First-principles data

When interstitial carbon near the interface of nitridated SiO2 on 4H-polytype SiC(11-20) (in a-SiO2 0.1 Å from interface 2, nearest neighbours 1 H + 1 N + 1 Si when q = +2, 1 O + 2 Si when q = -2) is calculated with HSE06 (remark: one site in one model; the defect moves or rebonds away from this site; this method missed its lab check; includes rebonding), the optical charge-transition level from charge +1 to 0, relative to the 4H-SiC VBM is 1.39 eV, the lattice relaxation energy following the vertical +1 → 0 transition is 1.16 eV, the optical charge-transition level from charge 0 to +1, relative to the 4H-SiC VBM is -0.21 eV, the lattice relaxation energy following the vertical 0 → +1 transition is 0.44 eV and the configuration coordinate displacement ΔQ for the +1/0 transition is 1.6 amu^½ Å.